Q: What does r2SCAN+rVV10 give for the (100) surface of KMoPO5Cl [P4/nmm] (12.9 Å film)?
A: The surface energy is 0.55 J/m².

Task: estimate the PBEsol result for the (010) surface of La6PtSe5 [#12] (19.1 Å thick).
Answer: work function φ 2.69 eV

Q: What does PBEsol give for the (100) surface of BaMgAu2Ga [#119] (8.9 Å thick) (remark: doubtful)?
A: The electronic DOS in a window of about ±0.2 eV centered on the Fermi energy is 0.493 states/eV per atom.

Task: estimate the r2SCAN result for a (100) film of CrCo5 (about 7 Å thick ({110} on the underlying cubic axes), with Rh for the outermost Co) (remark: doubtful).
Answer: electronic DOS in a window of about ±0.2 eV centered on the Fermi energy 0.963 states/eV per atom, spin polarisation in the vicinity of the Fermi level -61.21 % and largest local magnetic moment (spin contribution) 2.372 Bohr magnetons

Task: estimate the HSE06+D3(BJ) result for a sheet of CuAsSe2 [#62] (2-layer slab).
Answer: calculated bandgap energy 0.59 eV

Q: What does LDA give for the (100) surface of K2HOBr [#11] (19.0 Å thick)?
A: The E_vac − E_CBM is 1.53 eV.

Q: What does HSE06 give for Ag2Cu3 [#129]?
A: The calculated bandgap energy is 0.00 eV.

Task: estimate the r2SCAN result for a neutral Ga vacancy in IrZnGa [P-62m] (27-atom cell, from the pure elements) (remark: doubtful).
Answer: E_f 1.85 eV

Q: What does rMS-RPBEl give for the (110) surface of CuZn8 [I4/mmm] (11.4 Å film) (remark: doubtful: it includes the strain energy of another functional's geometry)?
A: The surface energy is 1.00 J/m².

Task: estimate the HSE06 result for a Cd-for-Zn substitution in Rh4ZnGe2 [#123] (substituted fraction x = 1/4).
Answer: electronic DOS in a window of about ±0.4 eV centered on the Fermi energy 0.281 states/eV per atom

Task: estimate the HSE06 result for a neutral vacancy on the Ta sublattice in NaBa3Ta2O9 [#164] (relative to the pure elements, supercell of 45 atoms) (remark: doubtful: it includes the strain energy of another functional's geometry).
Answer: E_f 15.35 eV

Q: What does r2SCAN give for the (110) surface of TiIrCoAl [#99] (8.5 Å thick)?
A: The electronic DOS in a window of about ±0.2 eV centered on the Fermi energy is 0.357 states/eV per atom.

Q: What does WC give for the (110) surface of MgZrPdZn [#216] (9.2 Å thick)?
A: The work function φ is 3.42 eV.

Q: What does PET-OMat-S (machine-learned potential) give for neutral Cu at an interstitial site in Ga2Al4N3P3 [#156] (relative to the pure elements, supercell of 48 atoms)?
A: The E_f is 1.60 eV.

Q: What does TASK give for AuInTe2 [#49]?
A: The hole effective mass mh* harmonically averaged over directions is 0.449 mₑ.

Task: estimate the r2SCAN result for Pd5Au2Cu [#55].
Answer: unit cell dimension a 5.579 Å, b-axis length 11.14 Å and c lattice constant 3.902 Å